Q: What does PBE+D3(BJ) give for MgSn5O6 [P4mm] (+1.2% biaxial strain in the (001) plane)?
A: The ε<sub>zz</sub> (z normal to the (001) plane) is -1.272 %.

Q: What does PBE give for argutite (germania) (biaxial ε<sub>∥</sub> = +2.4%, (001) plane)?
A: The ε<sub>zz</sub> (z normal to the (001) plane) is -1.312 %.